formula	space group	case	functional	remark	result
Mn2InTaO6 (manganese indium tantalum oxide)	#146	Tl_In, substituted fraction x = 1/4	vdW-DF-C09	-	net spin moment of the cell 0.000 μB; largest spin moment on one atom 4.448 μB
In2Se5 (indium selenide)	#87	(100) slab, 7.3 Å slab	DFT (r2SCAN)	-	theoretical band gap 2.09 eV
CaPb2Br6 (calcium lead bromide)	#12	-	hybrid DFT (HSE06)	-	theoretical smallest direct gap 4.306 eV; hole mass (harmonic mean over directions) 1.525 m_e
CaZr2TeO8	Cmmm	Cl substituting for O (next to 1 Ca, 1 Te and 1 Zr), 1 in 16	hybrid DFT (HSE06)	-	theoretical gap between filled and empty levels 0.000 eV
Y5Bi4Se (yttrium bismuth selenide)	#87	(100) slab, 9.7 Å slab	DFT (r2SCAN)	-	surface energy 0.75 J/m2
Pt3TeS3Se2	#156	Sb_S (site 1 of 3), substituted fraction x = 1/12	DFT (LDA)	-	density of states within about 0.4 eV of the Fermi level 0.270 states/eV per atom
Pu-Al compound PuAl4	#74	(100) slab, 8.8 Å slab	DFT (PBEsol)	not the ground state	work function 3.71 eV
Ca2MnI6 (calcium manganese iodide)	-	Te_I in a sheet, substituted fraction x = 1/24	vdW-DF-C09	-	net spin moment of the cell 19 μB; largest spin moment on one atom 4.608 μB
MgCu2O4	I41/amd	neutral H interstitial, 28-atom cell	DFT (r2SCAN)	doubtful: the moment doesn't fit the electron count, so bands are partly filled on this k-mesh	net spin moment of the cell 0.725 μB; largest spin moment on one atom 0.300 μB
Ba-Ca-Ag compound Ba4CaAg	#123	-	DFT (PBEsol)	without LO-TO splitting	highest zone-center phonon 117 cm-1
Ti2Ir2SiGe	#187	-	hybrid DFT (HSE06)	doubtful: the cell and its end members may not have kept one structure	energy of mixing from TiIrGe and TiIrSi in the P-6m2 structure 5.939 meV/atom
Mg-Y-Rh-Zn compound Mg3Y3Rh2Zn	#189	-	hybrid DFT (HSE06)	-	theoretical band gap 0.00 eV